Calculated properties

low-density non-crystalline InGaZnO₄ (mass density 4.75 g/cm³), O atom (bonded to 1 In, 1 Ga and 1 Zn; 3.50 Å from the defect) at an O vacancy (charge 0; the missing O was bonded to 2 In, 1 Ga and 1 Zn; nearest metals Zn at 1.8 Å, Ga at 1.9 Å, In at 2.6 Å, In at 2.6 Å and Ga at 3.3 Å) / HSE06 on r²SCAN geometries (remark: such values missed their lab check; a learned potential made the glass) / nuclear quadrupole coupling constant C_Q of ¹⁷O: 4.52 MHz
(101) surface of α-cristobalite SiO₂ with a single-silanol density of 4.9 nm⁻², Hf atom (in C10H25HfN2O; bonded to O and 2 N, and to 2 O of the surface) of the adsorbed product of the step O-Hf(NEtMe)3* + tBuOH → O-Hf(NEtMe)2(OtBu)* + HNEtMe (earlier: Hf(NEtMe)4 binds at O-H and loses NEtMe as HNEtMe), surface coverage 0.61 nm⁻² / PBEsol ΔSCF on r²SCAN+rVV10 geometries (remark: its lab check passed, but had no case like this; its calibration, in a metal, may not carry over; the product may have lower forms; less sure for a transition metal in a compound) / Hf 4f7/2 XPS binding energy referred to the vacuum level of the surface before adsorption and calibrated to a single measured peak: 20.79 eV